[HSE06 (partly with r2SCAN force constants) + T-matrix] C [Fd-3m], point defect Ba_C, uncharged (remark: not checked against measurements; from a small supercell, whose images affect the defect strongly): frequency of the lowest phonon-scattering resonance, sharp or broad, determined from scattering phase shifts = 5.4 THz
[HSE06 ΔSCF on r2SCAN geometries] cubic Y2O3 [Ia-3], F on O's site next to N on O's site, charge 0, atom: Y with 1 N at 2.20 Å, 4 O at 2.20 to 2.38 Å and 1 F at 2.52 Å, 2.2 Å from the defect (remark: such values missed their lab check, which had only other elements): Y 3d core-level shift relative to the same site in the perfect crystal = -0.40 eV, Y 3d core-level shift with respect to the site-averaged pristine bulk value = -0.42 eV
[binary-encounter-Bethe (BEB) theory on G0W0 levels//ωB97X-D3(BJ)] gaseous GeCl2(OtBu), name: (tert-butoxo)dichlorogermanium (remark: this method missed its lab check): maximum total electron ionization cross section σ_max = 23.0 Å²
[HSE06 hybrid DFT] InP (indium phosphide), point defect Pd_i, at the lowest point of the migration energy curve (remark: the same calculation in r2SCAN missed its lab check): principal value of the isotropic elastic dipole tensor, P, for q = 0 (positive = expansive) = 3.9 eV
[LAK on r2SCAN geometries] amorphous In-Ga-Zn-O (In:Ga:Zn = 1:3:6), O atom (neighbours Zn at 1.95 Å (which has 4 O), Zn at 1.96 Å (4 O), Zn at 2.01 Å (4 O), Zn at 2.11 Å (4 O); 2.0 Å from the defect) at an O vacancy (charge +2; the missing O was bonded to 1 Ga and 3 Zn; nearest metals Zn at 2.0 Å, Zn at 2.1 Å, Zn at 2.1 Å, Ga at 2.5 Å and Zn at 3.2 Å) (remark: such values missed their lab check; a learned potential made the glass): C_Q (e²qQ/h) of ¹⁷O = 1.84 MHz, EFG asymmetry parameter η = 0.58
[transition-state theory with Eckart tunneling on r2SCAN-D4//ωB97X-D3(BJ)] gas-phase protolysis Nb(N(CH3)2)5 + CH3CH(CH3)OH → Nb(CH3CH(CH3)O)(N(CH3)2)4 + HN(CH3)2 (remark: the same calculation in ωB97M-V missed its lab check on rates; overstated, as the saddle lies below the reactants): log₁₀ of the rate coefficient in cm³ molecule⁻¹ s⁻¹ at 100 °C in the high-pressure limit = -14.5, log₁₀ of the rate coefficient in cm³ molecule⁻¹ s⁻¹ at 200 °C in the high-pressure limit = -15.0, log₁₀ of the rate coefficient in cm³ molecule⁻¹ s⁻¹ at 300 °C in the high-pressure limit = -15.3, log₁₀ of the rate coefficient in cm³ molecule⁻¹ s⁻¹ at 400 °C in the high-pressure limit = -15.5
[LAK on r2SCAN geometries] amorphous In-Ga-Zn oxide (In:Ga:Zn = 10:1:1), O vacancy holding one H (charge 0; as H on metal; the missing O was bonded to 2 In and 1 Ga; nearest metals In at 2.1 Å, Ga at 2.2 Å, In at 2.4 Å, Zn at 3.8 Å and In at 3.9 Å) (remark: not checked against measurements; a learned potential made the glass; it may ionize in a larger cell; this form is never the stable one in HSE06): RMS field spread σB of the whole In, Ga and H EPR hyperfine pattern about its center of gravity = 544.3 mT, square root of the second central moment of the full EPR spectrum due to In, Ga and H hyperfine interactions without the nucleus contributing most = 17.9 mT, spin-density participation ratio normalised to a cell of about 180 atoms = 0.033
[HSE06 at r2SCAN's lattice] rutile GeO2, As_Ge-N_O associate, charge 0, Cs symmetry, local vibrational mode: the only one (remark: its lab check passed, but had no case like this): harmonic vibrational frequency = 980 cm-1
[rev-vdW-DF2] reaction SiCl4* → SiCl3* + Cl* on Si-terminated C54-TiSi2(111) precovered with 10.3 Cl per nm², in-plane cell area 1.36 nm² (remark: this method missed its lab check on clean surfaces' barriers; the surface itself rearranges; the layer rearranges into a lower form than its reference; an adsorbed state may be short-lived; the layer has a lower arrangement that the search missed; the barrier may be too high, as the path starts above the reactants' lowest state; counts from the reactant's rearranged layer; the top may be too high, as its layer is in a higher form than the reactant's; may include a further rebuilding of the surface; the barrier may be too low, as DFT didn't follow the whole path): forward activation barrier from the adsorbed reactant = 2.13 eV
[PBEsol ΔSCF on r2SCAN+rVV10 geometries] Mo(110), with half a layer of O in threefold hollows (2×1), O atom (in C9H21O3Ti; bonded to C and Ti; one of 2 alike) of reacted Ti(OiPr)4 (split into C9H21O3Ti (on Mo and O) and C3H7O (on Mo)), coverage 0.55 per nm² (remark: its lab check passed, but had no case like this; other products may be lower): O 1s binding energy (referenced to the Fermi level, calibrated to one measured line) = 531.03 eV
[LAK on r2SCAN geometries] a-Ga-Zn-O (cation ratio Ga:Zn = 2:1), O atom (bonded to 3 Ga; 1.98 Å from the defect) at interstitial H (charge -1; as a hydroxyl; nearest metals Zn at 2.3 Å, Ga at 2.4 Å, Zn at 2.9 Å, Ga at 2.9 Å and Ga at 3.1 Å) (remark: such values missed their lab check; a learned potential made the glass; metals trap two of the electrons; includes a lasting rearrangement of the glass): C_Q (e²qQ/h) of ¹⁷O = 4.31 MHz
[r2SCAN+rVV10] one Cd atom on free-standing monolayer 1T-PtS2 with one S vacancy in the upper face (remark: this method missed its lab check): E_sheet + E_free atom − E_sheet+atom at the most stable site = 1.22 eV, saddle-point energy for passing through, measured from the free-atom limit = 0.98 eV, formation energy at the most stable site, referenced to bulk Cd = 0.11 eV, ΔETS for passing through the sheet (ref. bulk Cd) = 2.31 eV, energy of the lowest-energy site referenced to the adatom on the pristine sheet = -0.91 eV, transition-state energy for passing through the sheet, relative to an adatom on the pristine sheet = 1.29 eV
[r2SCAN+rVV10] clean monoclinic HfO2(001) surface, Cl atom (bonded to O of the surface) of reacted Cl2 (split into Cl (on Hf) and Cl (on O)), adsorbed at an areal density of 0.95/nm² (remark: the surface is metastable, as it has a lower form; other products may be lower): length of the Cl-O bond to the substrate = 1.70 Å, height above the topmost non-hydrogen atom of the adsorbate-free surface = 1.3 Å
[RPBE//r2SCAN+rVV10] α-cristobalite SiO2(101) with 4.9 × 10¹⁴ NH2 cm⁻², etch step (*O)3SiF + HF(g) + HF(g) → (*O)2SiF2 + *OH + HF(g) (HF breaking the Si-O back bond, with a second HF as the proton's relay), simulation cell of 1.63 nm² (remark: r2SCAN+rVV10 missed its lab check on barriers; a better way to the gas may need less; the surface is metastable, as it has a lower form): overall energy barrier (largest increase from any state to a subsequent one, including desorption) = 1.58 eV
[optB88-vdW//rev-vdW-DF2] SiH3* on Ni/Si-terminated NiSi(111) bearing 1.9 pre-adsorbed N,N′-dimethylacetamidinate (Me-amd) ligands per nm², 1.54 nm² cell, Me-amd: N,N'-dimethylacetamidinate (remark: the same calculation in rev-vdW-DF2 missed its lab check on clean surfaces; the layer rearranges into a higher form than its reference, and a lower one may exist; the search may have missed a lower arrangement of the layer): energy of formation from SiH4(g) and H2(g) = -0.71 eV
[r2SCAN-D4/SMD//B3LYP-D4 with no outer waters] aqueous conversion of [Cu(NO3)3(H2O)2]⁻ (square pyramidal, doublet, ligand bound by 3 O) to [Cu(NO3)3(H2O)]⁻ (square pyramidal, doublet, ligand bound by 4 O), balanced by liquid water; ligand, in any protonation state: nitrate (remark: not checked against measurements): standard free energy change ΔG° at 25 °C = -1.1 kJ mol⁻¹
[r2SCAN meta-GGA] α-Al2O3 [R-3c], interstitial P (remark: the guest may have taken a host atom's site): Q_Bader(P), q = -3 = -2.30 e
[r2SCAN+rVV10] hydroxylated hexagonal La2O3(0001), with 10.0 OH per nm², gain peak (mostly the O-H stretch of OH bonded to three La) in the infrared difference spectrum (after less before, reacting groups only, field normal to the surface, 20 cm-1 line width) of the step O-H* + O-HfCl3* → (O)2HfCl2* + HCl (earlier: HfCl4 binds at O-H and loses Cl as HCl), 1.2 nm² cell (remark: such values missed their lab check in r2SCAN+rVV10; one of several forms of this termination; the product may have lower forms): harmonic frequency = 3806 cm-1
[rev-vdW-DF2//r2SCAN+rVV10] amorphous Si3N4 with 4.3 × 10¹⁴ F/cm² and 4.3 × 10¹⁴ NH/cm², etch step (*N)2(*NH)SiF + H2O(g) → (*N)2SiF(OH)···*NH2 (H2O adding across the Si-N back bond (to *NH)), Si bound before reaction to one F (1.59 Å) and three N (1.69, 1.80 and 1.84 Å), 1.16 nm² in-plane cell (remark: not checked against measurements; its edge-sharing tetrahedra may be unusually reactive; one patch of a glass that a learned potential made; one site of one small amorphous model; other bonds change too; the surface is metastable, as it has a lower form): reaction energy ΔEr (product relative to isolated reactants) = -2.37 eV
[DD-PBE0 on HSE06 geometries] GaN (gallium nitride), Be_Ga-V_Ga associate, charge -1, spin 3/2, about C1 symmetry, nucleus: Ga with 4 N at 1.93 to 1.97 Å, 1.93 Å from the atom with the most spin: e²qQ/h for ⁶⁹Ga = -10.3 MHz, spin density integrated over the atom's Voronoi cell = -0.001 electrons
[LAK on r2SCAN geometries] amorphous In-Ga-Zn-O (In:Ga:Zn = 1:2:1), In atom (neighbours O at 2.04, 2.12, 2.15, 2.16, 2.21 and 2.61 Å; nearest metal Ga at 3.03 Å; 4.93 Å from the defect) at an O vacancy holding one H (charge 0; as H on metal; the missing O was bonded to 2 Ga and 1 Zn; nearest metals Zn at 1.7 Å, Ga at 1.9 Å, Ga at 1.9 Å, Ga at 3.1 Å and Zn at 3.3 Å) (remark: not checked against measurements; a learned potential made the glass; it may ionize in a larger cell; the isotropic part lacks core polarization; this form is never the stable one in HSE06): isotropic hyperfine interaction with the indium-115 nucleus = 201 MHz, ¹¹⁵In A-tensor principal value (smallest by absolute value) = 196 MHz, A_mid(¹¹⁵In) (hyperfine principal value of intermediate magnitude) = 196 MHz, strongest principal hyperfine coupling to the indium-115 nucleus = 209 MHz
[HSE06-D3(BJ)//r2SCAN+rVV10] hydrogen-terminated germanium (111) with one Ge-H bond per top-layer atom, etch step Cl2(g) → Cl (on a further Ge) + Cl (on a further Ge), with the surface's Ge-Ge and Ge-Ge parted, and Ge-H formed (the first reaction of Cl2 near the Ge-Ge back bond of (*Ge)GeCl3; once the site has reacted with 2 HCl), simulation cell of 1.25 nm² (remark: its electronic state is in doubt; its k-points omit Γ, so the gap may be too wide): calculated E_gap (thin slab, incl. surface states, TS) = 0.17 eV
[RPBE on rescaled r2SCAN geometries] HfN [Fm-3m], free-standing 0.23 nm thick (100) film, 1 atomic layer (remark: this method missed its lab check on elements' work functions): work function = 3.76 eV
[HISS + transition-state theory with r2SCAN prefactors] H interstitial in amorphous In-Ga-O (In:Ga = 1:2), 180-atom model no. 2 (remark: a learned potential made the glass; the activation energy is too high, to judge by measurements): lg(D / cm² s⁻¹) at 100 °C, Fermi level at EC, with trapping at charge -1 = -17.7, lg(D / cm² s⁻¹) at 200 °C, Fermi level at EC, with trapping at charge -1 = -14.2, lg(D / cm² s⁻¹) at 300 °C, Fermi level at EC, with trapping at charge -1 = -12.0, lg(D / cm² s⁻¹) at 400 °C, Fermi level at EC, with trapping at charge -1 = -10.5
[HISS + one-dimensional multiphonon theory with HSE06 coupling] N2 O1 Si2 [Cmc2_1], point defect Bi_Si, μ_tot(q = -2) = 1 μB, μ_tot(q = -3) = 0 μB, q = -2 in a metastable atomic configuration (remark: it has rearranged away from the named sites; one charge is never the lowest (negative U); the same atoms are lower as another defect; one vibration describes it poorly; the repulsion is overstated; such values missed their lab check badly, and real capture can be far faster): direct NMP electron capture cross section, 300 K, charge state -2 = 7.1e-22 cm²
[r2SCAN-D4/SMD//B3LYP-D4] H3O⁺-mediated Al–O bond hydrolysis in AlCl2(H2O)–OAl(OH)2(H2O) (Al2O3 cluster model) in aqueous solution, reactants plus 3 explicit H2O, etchant conc. 1 M, hydrolysis route (remark: this method missed its lab check; the change with temperature is unreliable; the metal has fewer neighbors than in many solids, so may react far more easily than its film; the metal may hold too few waters; ωB97M-V's barriers on metals are below measured ones; forms with a further bridge, which can be much lower, were left out): log10 of the per-bond transition state theory rate in s⁻¹ at 80 °C in 1 M etchant = 8.3, log10 of the per-bond transition state theory rate in s⁻¹ at 160 °C in 1 M etchant = 9.3
[HSE06 ΔSCF on r2SCAN geometries] InGaZnO4 (amorphous, low density, 5.24 g/cm³), Zn atom (neighbours O at 1.91, 1.98 and 2.05 Å; H at 1.62 Å; nearest metal Zn at 2.76 Å; 1.62 Å from the defect) at an O vacancy with one H 2.6 Å away (charge -1; as H on metal; the missing O was bonded to 2 In and 2 Zn; the metals nearest to the vacant site are In at 1.6 Å, In at 2.0 Å, Zn at 2.2 Å, Zn at 2.3 Å and Ga at 3.4 Å) (remark: not checked against measurements; a learned potential made the glass; metals trap two of the electrons, and in HSE06 such forms are almost never as stable as charge +1; without the cell's charged background, about 0.2 eV higher per unit of positive charge): Zn 2p binding energy relative to the average for zinc in the defect-free film = -0.19 eV
[r2SCAN+rVV10] otherwise H-covered Si(110), band of the Si-H stretch of SiH3 bonded to Si (the higher in wavenumber of 2 such; one mode per cell) at the reacting site after the step SiH3CH3(g) → SiH3* + CH3* (at two bonded surface atoms (bare Si and bare Si)), 1.3 nm² cell (remark: not checked against measurements; the product may have lower forms): infrared intensity per cell for polarization perpendicular to the surface = 1.2 km/mol
[r2SCAN+rVV10//rev-vdW-DF2] the reaction Rh(Cp)* + O* → Rh* + cyclo[CH(O)CHCHCHCH]* on Rh(100) (remark: the same calculation in rev-vdW-DF2 missed its lab check): barrier height from the separately adsorbed reactants = 1.93 eV
[r2SCAN meta-GGA] a-Ga2O3, Ga atom (bonded to 4 O and 1 H; to 5 O without the defect; 1.74 Å from the defect) at an O vacancy holding two H (charge +2; as one H on metal and a hydroxyl; the missing O was bonded to 3 Ga; nearest metals Ga at 1.8 Å, Ga at 1.9 Å, Ga at 2.3 Å, Ga at 3.0 Å and Ga at 3.7 Å) (remark: not checked against measurements; a learned potential made the glass; without the cell's charged background, about 0.2 eV higher per unit of positive charge; with the core hole its sign may differ): initial-state ΔBE(Ga 1s) vs. the Ga mean in the defect-free film = 1.03 eV, change in the atom's initial-state Ga 1s binding energy on introducing the defect = 1.31 eV
[LDA on r2SCAN+rVV10 geometries] a shorted capacitor of polar (Pca21) Hf0.5Zr0.5O2 (001) between RuAl(110) electrodes, 8 cation planes thick, ordered alloy, CsCl-type RuAl strained to fit the film, abrupt single-domain model, polarization counted from cubic fluorite, with 1/2 O added for each outermost cation at its top interface, at the bottom electrode (remark: the same calculation in r2SCAN+rVV10 missed its lab check; includes any change in the interface's bonding): switching-induced shift of the electron injection barrier (P away from minus toward the electrode) = -0.08 eV
[transition-state theory on r2SCAN+rVV10] single S atom adsorbed on monolayer 1T-ZrS2 (remark: this method missed its lab check on barriers): adatom hop rate per path along the easy diffusion direction at 25 °C = 580 s⁻¹, adatom hop rate per path along the easy diffusion direction at 100 °C = 67000 s⁻¹, adatom hop rate per path along the easy diffusion direction at 250 °C = 1.5e+07 s⁻¹, adatom hop rate per path along the easy diffusion direction at 400 °C = 3e+08 s⁻¹